Relaxed structures from a DFT study of an adatom of N on free-standing monolayer 1T-ZrSe2

They can include metastable forms and reference structures, such as a clean host or a free molecule. Learned potentials proposed many of the starting structures, and made any amorphous part.

A slab (NSe72Zr36, charge +1), relaxed in rev-vdW-DF2:
109
Lattice="22.6628 0 0 -11.3314 19.6266 0 0 0 19" pbc="T T F"
Se 0 4.398 7.739
Se 11.33 10.793 7.746
Se 9.435 14.067 7.663
Se 13.226 14.067 7.662
Se 11.33 17.538 7.746
Se 1.908 1.107 7.806
Se 20.754 1.107 7.804
Se 3.836 4.379 7.823
Se 18.826 4.379 7.82
Se 5.701 7.619 7.819
Se 9.446 7.562 7.847
Se 13.214 7.562 7.846
Se 16.961 7.619 7.816
Se -1.906 7.652 7.766
Se 1.906 7.652 7.767
Se -3.792 10.911 7.774
Se 0 10.941 7.769
Se 3.792 10.911 7.776
Se 7.555 10.871 7.773
Se 15.106 10.871 7.771
Se -5.666 14.187 7.763
Se -1.893 14.217 7.799
Se 1.892 14.217 7.799
Se 5.665 14.186 7.764
Se -7.563 17.495 7.78
Se 7.562 17.494 7.779
Se 5.681 1.112 7.889
Se 16.979 1.111 7.886
Se 7.567 4.316 7.916
Se 11.33 4.32 7.939
Se 15.094 4.315 7.914
Se -3.775 17.512 7.868
Se -0.001 17.489 7.885
Se 3.774 17.511 7.868
Se 9.431 1.087 7.955
Se 13.23 1.086 7.954
Zr 9.465 16.233 9.141
Zr 13.197 16.233 9.141
Zr -1.879 3.33 9.332
Zr 1.877 3.33 9.335
Zr -0.001 6.6 9.336
Zr -1.896 9.839 9.343
Zr 1.895 9.839 9.344
Zr 7.537 13.026 9.34
Zr 11.331 13.02 9.275
Zr 15.124 13.026 9.338
Zr -0.001 0.099 9.398
Zr 3.816 0.087 9.364
Zr 18.844 0.087 9.361
Zr -3.767 6.553 9.376
Zr 3.766 6.553 9.379
Zr 15.102 6.556 9.448
Zr -5.653 9.799 9.369
Zr 5.652 9.799 9.372
Zr 9.448 9.78 9.374
Zr 13.213 9.781 9.372
Zr -3.778 13.104 9.354
Zr -0.001 13.088 9.372
Zr 3.777 13.104 9.355
Zr -5.703 16.342 9.355
Zr 5.701 16.342 9.354
Zr -1.893 16.352 9.423
Zr 1.892 16.352 9.423
Zr 11.33 0.01 9.524
Zr 5.672 3.314 9.516
Zr 9.433 3.265 9.546
Zr 13.229 3.265 9.544
Zr 16.989 3.315 9.513
Zr 11.331 6.506 9.481
Zr 7.559 6.556 9.451
Zr -3.773 19.603 9.548
Zr 3.771 19.603 9.547
Se 11.331 15.188 10.804
Se -0.002 2.363 10.942
Se -1.875 5.495 10.941
Se 1.873 5.496 10.942
Se -0.001 8.747 10.926
Se -5.681 12.011 10.941
Se -1.895 12.007 10.941
Se 1.893 12.007 10.941
Se 5.679 12.012 10.942
Se 9.451 11.99 10.908
Se 13.211 11.99 10.907
Se -7.633 15.276 10.875
Se 7.632 15.276 10.876
Se 3.711 2.171 10.996
Se 18.95 2.172 10.993
Se 5.624 5.49 11.034
Se 17.038 5.49 11.031
Se 7.545 8.739 10.988
Se 15.117 8.739 10.985
Se -3.765 8.759 10.952
Se 3.763 8.759 10.954
Se 11.331 8.753 10.99
Se -3.823 15.253 10.96
Se -0.001 15.259 10.989
Se 3.822 15.254 10.96
Se -5.78 18.509 11.009
Se 5.779 18.51 11.007
Se 7.523 2.185 11.104
Se 11.331 2.163 11.12
Se 15.139 2.186 11.102
Se 9.432 5.477 11.077
Se 13.23 5.477 11.075
Se -9.569 18.24 11.109
Se 9.567 18.24 11.109
Se -1.909 18.497 11.085
Se 1.908 18.497 11.084
N 11.331 19.043 11.338

A slab (NSe72Zr36, net moment 1 μB), relaxed in rev-vdW-DF2:
109
Lattice="22.6628 0 0 -11.3314 19.6266 0 0 0 19" pbc="T T F"
Se 16.963 1.138 7.528
Se -3.773 10.906 7.546
Se 0.005 10.902 7.546
Se 3.777 10.888 7.548
Se 9.467 14.122 7.528
Se -1.887 14.18 7.547
Se 1.894 14.178 7.528
Se 5.675 14.158 7.529
Se -0.014 17.454 7.548
Se 3.767 17.463 7.529
Se 7.564 17.452 7.531
Se 5.66 1.087 7.616
Se 9.442 1.098 7.574
Se 13.218 1.103 7.56
Se -0.002 4.345 7.615
Se 3.772 4.358 7.616
Se 7.54 4.353 7.591
Se 11.327 4.366 7.579
Se 15.11 4.356 7.575
Se 18.897 4.355 7.598
Se -1.869 7.629 7.564
Se 1.889 7.615 7.579
Se 5.672 7.628 7.573
Se 9.445 7.626 7.579
Se 13.214 7.629 7.566
Se 16.996 7.629 7.559
Se 7.564 10.895 7.56
Se 11.328 10.908 7.575
Se 15.105 10.905 7.559
Se -5.659 14.194 7.564
Se 13.22 14.189 7.598
Se -7.569 17.453 7.616
Se -3.792 17.455 7.579
Se 20.866 1.049 7.723
Se 1.842 1.063 7.743
Se 11.342 17.546 7.723
Zr 18.792 0.078 9.022
Zr 9.463 16.236 9.022
Zr 11.295 0 9.141
Zr -3.766 6.542 9.132
Zr 15.103 6.558 9.142
Zr -5.651 9.822 9.124
Zr -1.886 9.808 9.135
Zr 1.896 9.821 9.139
Zr 5.648 9.782 9.141
Zr 13.231 9.801 9.142
Zr 7.512 13.04 9.14
Zr -7.549 13.094 9.132
Zr -3.781 13.089 9.136
Zr -0.016 13.076 9.121
Zr 3.767 13.095 9.11
Zr 1.893 16.342 9.111
Zr -1.878 16.358 9.14
Zr 5.685 16.367 9.095
Zr 3.717 19.612 9.14
Zr 3.742 0.008 9.22
Zr 1.878 3.237 9.22
Zr -1.869 3.284 9.221
Zr 5.667 3.272 9.2
Zr 9.438 3.263 9.162
Zr 13.215 3.275 9.163
Zr 16.985 3.311 9.193
Zr 0.01 6.549 9.181
Zr 3.753 6.514 9.176
Zr 7.545 6.542 9.162
Zr 11.315 6.533 9.17
Zr 9.444 9.807 9.163
Zr 11.359 13.054 9.192
Zr -9.422 16.366 9.221
Zr -5.655 16.361 9.182
Zr -3.814 19.62 9.177
Zr 11.253 19.58 9.57
Se 18.853 2.131 10.741
Se 11.329 2.172 10.739
Se 15.097 2.172 10.733
Se 9.446 5.454 10.748
Se 13.229 5.456 10.737
Se 17.002 5.472 10.743
Se -3.775 8.739 10.717
Se -0.004 8.744 10.732
Se 7.546 8.725 10.738
Se 11.34 8.729 10.737
Se 15.115 8.727 10.725
Se 3.779 8.753 10.737
Se -5.651 11.987 10.717
Se -1.875 12.001 10.713
Se 1.894 12.004 10.706
Se 5.659 12.012 10.719
Se 9.43 11.988 10.732
Se 13.24 11.988 10.743
Se -3.761 15.251 10.732
Se 0.011 15.265 10.706
Se 3.778 15.266 10.688
Se 7.55 15.275 10.688
Se 11.271 15.262 10.741
Se -1.861 18.523 10.738
Se 1.901 18.522 10.72
Se 5.672 18.528 10.688
Se 3.794 2.191 10.803
Se 7.568 2.181 10.762
Se -1.91 5.496 10.764
Se 1.898 5.504 10.781
Se 5.673 5.464 10.762
Se -7.526 15.225 10.765
Se -5.616 18.519 10.782
Se -0.006 2.384 10.89
Se -9.27 18.429 10.89
Se 9.115 18.348 11.007
N 10.642 19.228 11.472
